Simulation summary

compound, symmetry, theory, result
PdCs2I6, "I4/mmm, tetragonal", r2SCAN+rVV10 shifted to the HSE06 gap, refractive index at 589 nm (across c) 3.11; refractive index at 589 nm (along c) 1.76
ZrTe6Cl6, "Pbcm, orthorhombic", r2SCAN+rVV10 shifted to the HSE06 gap, refractive index at 589 nm (along a) 3.08; refractive index at 589 nm (along b) 2.95; refractive index at 589 nm (along c) 3.40
LaAlMoO6, P312, r2SCAN shifted to the HSE06 gap, refractive index at 589 nm (across c) 2.24; refractive index at 589 nm (along c) 2.22
PdCs2Se2, "Immm, orthorhombic", r2SCAN+rVV10 shifted to the HSE06 gap, refractive index at 589 nm (along a) 3.16; refractive index at 589 nm (along b) 2.59; refractive index at 589 nm (along c) 2.17